When Fe3Ir [P2/m, No. 10] is calculated with DFT (r2SCAN), the dip position in the reflection spectrum is 410 nm and the minimum reflectance of the dip is 51 %. We ran DFT (r2SCAN) on LaCuAlSi2 [I-4m2, No. 119] and found that its dip position in the reflection spectrum is 520 nm and its minimum reflectance of the dip is 47 %. When BaAuAl6 [P4/mmm, No. 123] is calculated with DFT (r2SCAN), the dip position in the reflection spectrum is 700 nm and the minimum reflectance of the dip is 47 %. When RuIrGa2 [P4/mmm, No. 123] is calculated with DFT (r2SCAN), the dip position in the reflection spectrum is 680 nm and the minimum reflectance of the dip is 33 %.